Calculated properties

Task: estimate the AM05 result for Pt2Si3 (P63/mmc) (at p = 12 GPa).
Answer: density of states within about 0.2 eV of the Fermi level 0.253 states/eV per atom

Task: estimate the DFT (LDA) result for nickelous oxide (Fm-3m) ((001)-plane biaxial strain: +0.8%) (remark: not the ground state).
Answer: density of states within about 0.2 eV of the Fermi level 0.903 states/eV per atom, mean Fermi velocity 4.225 10⁵ m/s and largest spin moment on one atom 0.000 μB
In experiments on unstrained NiO (rock salt, Fm-3m), the ordered moment is 2 μB (for Ni).